Simulation summary

Task: estimate the r2SCAN+D3(BJ) result for a neutral In-on-Ga antisite (site 2 of 3) in In3Ga3Se5Te (P3m1) (48-atom cell, from the pure elements).
Answer: E_form 0.0 eV

Task: estimate the HSE06 result for the neutral Li interstitial (Liᵢ) in tetragonal Ge₂Si₃ (I4₁) (40-atom supercell, Ge-rich conditions) (remark: doubtful: it includes the strain energy of another functional's geometry).
Answer: E_form 0.5 eV

Q: What does r²SCAN give for a neutral Pt-on-Ag antisite in Pt7Ag (Fm-3m) (32-atom cell, Ag-rich)?
A: The E_form is 0.5 eV.

Task: estimate the LDA result for a neutral Bi-on-Ga antisite defect (Bi_Ga) in tetragonal BiGaIn₆ (P4/mmm) (vs. pure elements, 32 atoms/cell) (remark: doubtful: it includes the strain energy of another functional's geometry).
Answer: E_form 0.0 eV

Q: What does PBEsol+D3 give for a neutral vacancy (V_Se) (site 2 of 4) in orthorhombic Se (P2₁2₁2₁) (vs. pure elements, 32 atoms/cell) (remark: doubtful: it includes the strain energy of another functional's geometry)?
A: The E_form is 0.5 eV.

Task: estimate the PBEsol result for a neutral Zn-on-S antisite (next to 3 Al and 1 Zn) in ZnAl5S8 (I-4m2) (28-atom cell, from the pure elements).
Answer: E_form 4.3 eV

Task: estimate the r²SCAN result for a neutral Ge-on-Pd antisite defect (Ge_Pd) in tetragonal Ge₂PdYZn (I4̄m2) (vs. pure elements, 25 atoms/cell).
Answer: E_form 3.2 eV

Task: estimate the PBEsol result for a neutral Mn-on-P antisite in MnVP2O8F2 (P-1) (28-atom cell, from the pure elements).
Answer: E_form 3.3 eV